Computed values

| Crystal | Symmetry | Theory | Remark | net magnetization [μB per atom] |
|---|---|---|---|---|
| V₅Te₈ | No. 12 | r2SCAN+rVV10 | - | 0.0 |
| La2Pt4B | P21/m | DFT-PBEsol | - | 0.0 |
| In₂VTe₄ | No. 164 | r2SCAN+rVV10 | the magnetic order is undecided | 0.0 |
| PdAu₂Ga₃ | No. 11 | DFT (r2SCAN) | - | 0.0 |
| Hg₂Ta₂O₇ pyrochlore | - | hybrid DFT (HSE06) | - | 0.0 |
| Hf₈Ge(CN₂)₁₅N₂ | No. 1 | r2SCANh | - | 0.0 |
| SrMg₆In₄ | No. 187 | r2SCAN+rVV10 | - | 0.0 |
| CaCdW2O8 | I-4 | r2SCAN+rVV10 | - | 0.0 |
| LaFe₂Ge₂ | No. 139 | DFT-PBEsol | - | 0.0 |
| AgTa₃O₈ | No. 72 | DFT (r2SCAN) | - | 0.0 |
| BiGaTe₂ | No. 160 | DFT (r2SCAN) | - | 0.0 |
| Zr5C3N2 | R-3m | r2SCAN+rVV10 | - | 0.0 |